Calculated properties

When θ-CuAl₂(101) (Al/Cu termination) with a N(CH₃)₂ adlayer (periodic surface cell of 1.41 square nanometres) is calculated with rev-vdW-DF2, the work function at an adsorbate density of 0.7 nm⁻² is 4.26 eV, the average Bader charge per adsorbate at a coverage of 0.7 nm⁻² is -0.71 e, the work function at an adsorbate density of 1.4 nm⁻² is 3.97 eV, the average Bader charge per adsorbate at a coverage of 1.4 nm⁻² is -0.72 e, the work function at an adsorbate density of 2.1 nm⁻² is 3.73 eV and the average Bader charge per adsorbate at a coverage of 2.1 nm⁻² is -0.73 e.

We ran rev-vdW-DF2//r2SCAN+rVV10 on initially bare Pd(111), after adsorbing 5.1 O per nm² (0.79 nm² cell) (remark: a rebuilt layer, which a real surface needn't reach; its electronic state is in doubt; r2SCAN+rVV10 missed its lab check on level shifts; r2SCAN+rVV10's magnetism here may be an artefact) and found that its electron work function is 5.95 eV and its modification-induced work function change, ΔΦ is 0.45 eV.

When an unsupported (010) film with a thickness of 0.62 nm, made of TiSi₂ (Fddd, No. 70) (a < b < c, 9 atomic layers thick, both surfaces Si-terminated and cut 0.72 Å above the next Ti layer, ordered F adlayer of 4.9 atoms/nm² on the top surface) is calculated with RPBE on rescaled r2SCAN geometries (remark: this method missed its lab check on elements' work functions), the mean work function φ (upper and lower surfaces) is 5.09 eV.

When an unsupported (112) film with a thickness of 3.05 nm, made of Al₃Hf (I4/mmm, No. 139) (D0₂₂ structure, 13 atomic layers) is calculated with r2SCAN (remark: this method missed its lab check on elements' work functions), the Φ is 4.04 eV.

When a free-standing 1.65 nm thick (101) film of Pt2Si (I4/mmm) (15 atomic layers, both faces Pt-terminated and cut 0.82 Å above the next Si layer) is calculated with RPBE on rescaled r2SCAN geometries (remark: this method missed its lab check on elements' work functions), the Φ is 4.84 eV.

When an unsupported (001) film with a thickness of 1.34 nm, made of Cu₃Al (Pmmn, No. 59) (a shorter than b, 12 atomic layers, Al/Cu-terminated on both faces, cut 0.77 Å above the next Cu layer) is calculated with r2SCAN (remark: this method missed its lab check on elements' work functions), the Φ is 4.47 eV.

We ran rev-vdW-DF2//r2SCAN+rVV10 on initially unpassivated silver (111) surface with hydrogen adsorbed to an areal density of 13.9 atoms/nm² (in-plane supercell area: 0.86 nm2) (remark: r2SCAN+rVV10 missed its lab check on level shifts) and found that its electron work function is 5.06 eV and its modification-induced work function change, ΔΦ is 0.33 eV.

We ran RPBE on rescaled PBEsol geometries on a free-standing 0.4 nm thick (111) film of Ni (Fm-3m) (2 atomic layers) (remark: this method missed its lab check on elements' work functions) and found that its Φ is 4.84 eV.

When an adlayer of NO on Al-terminated NiAl(100) (1.0 nm² cell) is calculated with rev-vdW-DF2 (remark: at best metastable in rev-vdW-DF2; lies above a mixture of thinner and denser layers in rev-vdW-DF2), the work function at an adsorbate density of 10.0 nm⁻² is 5.48 eV and the average Bader charge per adsorbate at a coverage of 10.0 nm⁻² is -2.28 e.

We ran PBEsol on rescaled r2SCAN geometries on an unsupported (112̄0) film with a thickness of 0.65 nm, made of MoP (P6̄m2, No. 187) (slab of 4 atomic layers, ordered H adlayer (5.6 atoms/nm²) on the top surface) (remark: this method missed its lab check on elements' work functions) and found that its mean work function φ (upper and lower surfaces) is 4.77 eV.

We ran PBEsol on rescaled r2SCAN geometries on an unsupported Ø 0.82 nm nanowire with [101̄0] axial orientation, made of Ta₂N (P3̄m1, No. 164) (21 atoms per unit cell, composition Ta₁₄N₇) (remark: this method missed its lab check on elements' work functions) and found that its Φ is 3.89 eV.

When a free-standing 0.64 nm diameter [2-1-10] nanowire of Re (P63/mmc) (6 atoms per repeat) is calculated with RPBE on rescaled r2SCAN geometries (remark: this method missed its lab check on elements' work functions), the Φ is 4.18 eV.

When an unsupported Ø 0.75 nm nanowire with [101̄0] axial orientation, made of Pt₂Al₃ (P3̄m1, No. 164) (20 atoms per unit cell, composition Al₁₂Pt₈) is calculated with PBEsol on rescaled r2SCAN geometries (remark: this method missed its lab check on elements' work functions; partly reconstructed from the ideal cut; a lower structure may have been missed; counted from a Fermi level inside its gap), the Φ is 4.40 eV.

When an unsupported (101̄0) film with a thickness of 1.17 nm, made of Ru (P6₃/mmc, No. 194) (10-layer slab, Ru-terminated on both sides with an as-cut outer interlayer spacing of 0.78 Å, ordered H adlayer on the top surface at 8.7 atoms/nm²) is calculated with r2SCAN (remark: this method missed its lab check on elements' work functions; magnetic here, unlike the bulk, perhaps spuriously), the mean work function φ (upper and lower surfaces) is 4.98 eV.

When an unsupported Ø 1.35 nm nanowire with [010] axial orientation, made of PtSi (Pnma, No. 62) (34 atoms per unit cell, composition Pt₁₇Si₁₇) is calculated with r2SCAN (remark: this method missed its lab check on elements' work functions), the Φ is 4.87 eV.